We ran r2SCAN+rVV10 on CsZr2O3N (P-1, triclinic) and found that its theoretical density is 4.81 g cm⁻³, its energy above the convex hull of competing phases is 49 meV atom⁻¹ and its cohesion energy is 6.54 eV atom⁻¹. When SrLaPtH5 (P-6m2, hexagonal) is calculated with DFT-r2SCAN, the theoretical density is 6.08 g cm⁻³, the energy above the convex hull of competing phases is 103 meV atom⁻¹ and the cohesion energy is 3.51 eV atom⁻¹.